Calculated properties

U3Si [I4/mcm], on the r2SCAN structure by RPA -> formation energy -0.38 eV per atom; vs observed: formation enthalpy = -0.239 eV/atom (298 K)
ZnAs [Pbca] by DFT-PBE -> formation energy -0.13 eV per atom
MgSrF₄ [P2₁] by HSEsol -> formation energy -3.90 eV per atom
In₂Eu₃P₄ [Pnnm] by AM05 -> formation energy -0.88 eV per atom
β-PbO₂ by rVV10 -> formation energy -0.95 eV per atom; vs observed: formation enthalpy = -277.4 kJ/mol, or -0.9584 eV/atom (plattnerite, 298.15 K)
ZrIrSn [P-62c] by optB88-vdW -> formation energy -0.76 eV per atom
β-UO₃ [P2₁] by MACE-MPA-0 (a learned potential that was trained on PBE), at its own relaxed structure and not DFT's (remark: in space group P2_1/m) -> formation energy -2.88 eV per atom; vs observed: formation enthalpy = -1220 kJ/mol (β)
CuSCN [Pbca] by vdW-DF3-opt2 -> formation energy 0.15 eV per atom